Computed values

crystal; symmetry; functional; result
S2 Si1; #24; DFT (r2SCAN); "m_e*[001] 0.53 m₀; effective electron mass in the b direction 0.54 m₀; effective electron mass in the a direction 1.6 m₀"
Cl1 Cu1 Te2; #14; r2SCAN+rVV10; "average Bader volume of Cu 15.1 Å^3; average Bader volume of Te 33.4 Å^3; average Bader volume of Cl 27.1 Å^3"
LiCeCuP2; P3m1; DFT (r2SCAN); "energy above hull (E_hull) 33 meV atom⁻¹; cohesive energy 4.23 eV per atom; density 4.99 g cm⁻³"
La5 Pd1 Se8; #82; r2SCAN+rVV10; ΔE to next VB (same spin) 0.10 eV
Ag3 Bi1 Se3; #161; r2SCAN+rVV10; "minimum Ag–Se interatomic distance 2.58 angstrom; minimum Bi–Se interatomic distance 2.74 angstrom"
Er1 In1 Rh1; #189; DFT (r2SCAN); enthalpy of formation -0.86 eV per atom
Nb1 Si2 Zr2; #127; DFT (r2SCAN); "per-atom electron population of the occupied Zr(4d) states 3.2; occupied Zr 4d band centre relative to E_F -2.10 eV; per-atom electron population of the occupied Nb(4d) states 4.3; occupied Nb 4d band centre relative to E_F -1.59 eV; per-atom electron population of the occupied Si(3p) states 2.9; occupied Si 3p band centre relative to E_F -3.14 eV"
K3 Mn1 Sc3 Te8; #166; r2SCAN+rVV10; enthalpy of formation -1.22 eV per atom
C16H18CdN12O2S2; P-1; r2SCAN+rVV10; enthalpy of formation -0.12 eV per atom
In5 Rh1; #51; DFT (r2SCAN); "hyperbolic bandwidth 0.00 eV; average interband contribution to Im(ε) in the 800–2500 nm range 52"
Ca4 Pd1 Pt3; #123; DFT (r2SCAN); "real part of the dielectric constant at a wavelength of 633 nm -16; imaginary relative permittivity (2nk) at 633 nm 13"
Ag1 Mg2 O6 W1; #1; hybrid DFT (HSE06); "largest magnitude of the magnetisation integrated over one Ag-centred atomic sphere 0.45 μB; largest magnitude of the magnetisation integrated over one O-centred atomic sphere 0.21 μB"
Ba2Zn2Sb3; C2/m; r2SCAN+rVV10; "average partial charge on barium by Bader partitioning 1.29 e; average partial charge on zinc by Bader partitioning 0.27 e; average partial charge on antimony by Bader partitioning -1.04 e"
Fe1 La2; #62; DFT (r2SCAN); "average partial charge on lanthanum by Bader partitioning 0.79 e; average partial charge on iron by Bader partitioning -1.58 e"
TlAg5F6; C2/m; DFT (r2SCAN); "m_h* along [101̄] 0.89 m₀; hole mass 6° off [101] 4.7 m₀; hole effective mass along the b axis 12 m₀"
Cu1 Ni4 Zn1; #65; DFT (r2SCAN); "NN Ni–Ni separation 2.42 angstrom; minimum Cu–Zn interatomic distance 2.51 angstrom"
ordered Zr₀.₅Ti₀.₅B₂; #71; DFT (r2SCAN); "electric field gradient V_zz at Zr 3.50 ×10²¹ V/m²; EFG asymmetry parameter η at the Zr site 0.33; absolute value of the nuclear quadrupole coupling constant of zirconium 14.9 MHz; highest zero-field quadrupole resonance frequency of the Zr nuclei 4.38 MHz; electric field gradient V_zz at Ti 2.63 ×10²¹ V/m²; EFG asymmetry parameter η at the Ti site 0.02"
Cd1 Ge1 P2 Rb1; #2; r2SCAN+rVV10; "electron density-of-states effective mass 0.83 m₀; effective conduction band density of states (300 K) 1.9e+19 per cm³; energy of the next conduction band above the lowest one 0.52 eV; hole effective mass m_p* 1.0 m₀; m_h* (DOS) 1.8 m₀; valence band effective density of states N_v at 300 K 6.2e+19 per cm³"
Cs4 Ge2 O7 Pd1; #2; DFT (r2SCAN); m_h* along [111] 6.5 m₀
Be2 Cu1 Pd3; #123; DFT (r2SCAN); DOS at E_F 0.23 per eV per atom
Ca2Pd3P; R-3m; DFT (r2SCAN); "absorptive part of the interband relative permittivity at 0.5 eV 62; absorptive part of the interband relative permittivity at 0.75 eV 51; absorptive part of the interband relative permittivity at 1 eV 32; absorptive part of the interband relative permittivity at 1.25 eV 24; absorptive part of the interband relative permittivity at 1.5 eV 17; absorptive part of the interband relative permittivity at 2 eV 9.5"
Ba1 O11 Ta2 V2; #166; DFT (r2SCAN); "Pugh's ductility index (B/G) 2.15; longitudinal elastic wave velocity (v_l) 5.47 km/s; v_t 2.93 km/s; average speed of sound 3.27 km/s; Debye temperature θ_D 389 K; minimum phonon thermal conductivity 1.0 W m-1 K-1"
Cl4 F2 Np1 Tl2; #12; r2SCAN+rVV10 shifted to the HSE06 gap; "photon energy hν at the 1 per micron onset of direct absorption 3.65 eV; calculated absorption onset relative to the band gap 0.11 eV; photon energy hν at the 10 per micron onset of direct absorption 5.24 eV; direct absorption coefficient at 589 nm 0.00 per μm; ideal PCE at 0.5 μm absorber thickness (direct transitions only) 0.5 %"
Bi4 Mg1 Rh2; #166; r2SCAN+rVV10; "perceptual lightness L* 80; CIELAB red-green coordinate a* 3; b* 4; chroma C* 5"